{"compound": "amorphous SiO2 with 4.1 OH per nm²", "system": "reaction O-H* + Ru(EtCp)2 → O-Ru(EtCp)* + EtCpH (Ru(EtCp)2 = bis(ethylcyclopentadienyl)ruthenium) at a full inhibitor layer of butanoic acid (bound by nPrCOOH + OH* → C4H7O2* + H2O; 3.4 per nm²), less one molecule per cell,, 1.45 nm² cell, gas at 10 Pa", "method": "transition-state theory on optB88-vdW//r2SCAN+rVV10", "remark": "not checked against measurements; an unconfirmed saddle; one patch of a glass that a learned potential made; the separated products may be too high; the slab has a lower form; with estimated vibrations", "log10 of the net rate per site in s⁻¹, ignoring competing reactions (150 °C)": -14.2, "log10 of the net rate per site in s⁻¹, ignoring competing reactions (250 °C)": -11.4, "log10 of the net rate per site in s⁻¹, ignoring competing reactions (350 °C)": -9.8}
{"compound": "clean (110) surface of tungsten", "system": "reaction MoCp2H2 → MoH(C5H5)2* + H* (MoCp2H2 = bis(cyclopentadienyl)dihydridomolybdenum) at a full inhibitor layer of (dimethylamino)trimethylsilane (bound by SiMe3(NMe2) → SiC5H14N* + ½ H2; 2.0 per nm²), surface cell area 1.48 nm², p = 10 Pa", "method": "transition-state theory on optB88-vdW//r2SCAN+rVV10", "remark": "not checked against measurements; from a constrained structure, not a true saddle; the inhibitors move aside, over an unknown barrier; the top may be a constrained point on the way into the layer; with estimated vibrations", "log10 of the net rate per site in s⁻¹, ignoring competing reactions (150 °C)": -5.2, "log10 of the net rate per site in s⁻¹, ignoring competing reactions (250 °C)": -4.4, "log10 of the net rate per site in s⁻¹, ignoring competing reactions (350 °C)": -3.9}
{"compound": "amorphous Si3N4 with 4.3 NH2 and 4.3 NH per 100 Å² of surface", "system": "reaction Mo(CO)6 → MoC6O6(NH2)* (in which the surface's Si-N bond parts, with what it took from the surface in brackets) at a full inhibitor layer of pivalic acid (bound by tBuCOOH + NH2* → C5H9O2* + NH3; 3.4 per nm²), less one molecule per cell,, surface cell area 1.16 nm², p = 10 Pa", "method": "transition-state theory on ωB97M-V//r2SCAN+rVV10", "remark": "not checked against measurements; its edge-sharing tetrahedra may be unusually reactive; one patch of a glass that a learned potential made; the product can fall back, so it assumes a further step that takes 1 s; the slab has a lower form; with estimated vibrations", "log10 of the net rate per site in s⁻¹, ignoring competing reactions (150 °C)": -23.8, "log10 of the net rate per site in s⁻¹, ignoring competing reactions (250 °C)": -19.9, "log10 of the net rate per site in s⁻¹, ignoring competing reactions (350 °C)": -18.8}
{"compound": "bare Ru(0001)", "system": "reaction Ru(dmbd)(CO)3 → C9H9O3Ru* + H* (by C-H scission; Ru(dmbd)(CO)3 = tricarbonyl(2,3-dimethylbutadiene)ruthenium) at a full inhibitor layer of acetic acid (bound by AcOH → C2H3O2* + ½ H2; 7.6 per nm²), 1.57 nm² cell, gas at 10 Pa", "method": "transition-state theory on r2SCAN+rVV10", "remark": "not checked against measurements; from a constrained structure, not a true saddle; the final products' energy is unknown; the inhibitors move aside, over an unknown barrier; with estimated vibrations", "log10 of the net rate per site in s⁻¹, ignoring competing reactions (150 °C)": -59.1, "log10 of the net rate per site in s⁻¹, ignoring competing reactions (250 °C)": -48.4, "log10 of the net rate per site in s⁻¹, ignoring competing reactions (350 °C)": -41.0}
{"compound": "amorphous Al2O3 with 7.2 OH per nm²", "system": "reaction O-[C3H9Si]* + WCl5 → O-WCl4* + [C3H9Si]Cl at a full inhibitor layer of (dimethylamino)trimethylsilane (bound by SiMe3(NMe2) + H* → SiC3H9* + C2H7N; 2.7 per nm²), 1.11 nm² cell, gas at 10 Pa", "method": "transition-state theory on optB88-vdW//r2SCAN+rVV10", "remark": "not checked against measurements; one patch of a glass that a learned potential made; the slab has a lower form; with estimated vibrations", "log10 of the net rate per site in s⁻¹, ignoring competing reactions (250 °C)": -7.2, "log10 of the net rate per site in s⁻¹, ignoring competing reactions (400 °C)": -6.0, "log10 of the net rate per site in s⁻¹, ignoring competing reactions (550 °C)": -5.2}
{"compound": "clean (110) surface of molybdenum", "system": "reaction MoO2Cl2 → MoOCl2* + O* at a full inhibitor layer of pyrrole (bound by pyrrole → C4H4N* + ½ H2; 4.6 per nm²), surface cell area 1.54 nm², p = 10 Pa", "method": "transition-state theory on rev-vdW-DF2//r2SCAN+rVV10", "remark": "not checked against measurements; from a constrained structure, not a true saddle; includes a rearrangement of the surface; the adsorbed precursor is ionized, so this holds only at about one per cell; the inhibitors move aside, over an unknown barrier; the product can fall back, so it assumes a further step that takes 1 s; the top may be a constrained point on the way into the layer; with estimated vibrations", "log10 of the net rate per site in s⁻¹, ignoring competing reactions (250 °C)": -0.4, "log10 of the net rate per site in s⁻¹, ignoring competing reactions (400 °C)": -3.5, "log10 of the net rate per site in s⁻¹, ignoring competing reactions (550 °C)": -5.4}
{"compound": "clean TiN (100) facet", "system": "reaction Et2S → C4H9S* + H* (by C-H scission, on the surface's metal atoms; Et2S = diethyl sulfide), surface cell area 1.16 nm², p = 10 Pa", "method": "transition-state theory on r2SCAN+rVV10", "remark": "this method missed its lab check on sticking probabilities; assumes that the H is carried off; with estimated vibrations", "log10 of the net rate per site in s⁻¹, ignoring competing reactions (150 °C)": -4.7, "log10 of the net rate per site in s⁻¹, ignoring competing reactions (250 °C)": -3.4, "log10 of the net rate per site in s⁻¹, ignoring competing reactions (350 °C)": -2.6, "log10 of the net rate per site in s⁻¹, ignoring competing reactions (450 °C)": -1.9}
{"compound": "amorphous HfO2 with 6.7 OH per 100 Å² of surface", "system": "reaction [C4H10O3P]H* + HfI4 → [C4H10O3P]HfI3* + HI at a full inhibitor layer of butylphosphonic acid (bound by BuPO3H2 + OH* → PC4H10O3* + H2O; 3.3 per nm²), surface cell area 1.19 nm², p = 10 Pa", "method": "transition-state theory on r2SCAN+rVV10", "remark": "not checked against measurements; from a constrained structure, not a true saddle; one patch of a glass that a learned potential made; the top may be a constrained point on the way into the layer; with estimated vibrations", "log10 of the net rate per site in s⁻¹, ignoring competing reactions (150 °C)": 1.0, "log10 of the net rate per site in s⁻¹, ignoring competing reactions (250 °C)": 0.4, "log10 of the net rate per site in s⁻¹, ignoring competing reactions (350 °C)": 0.1}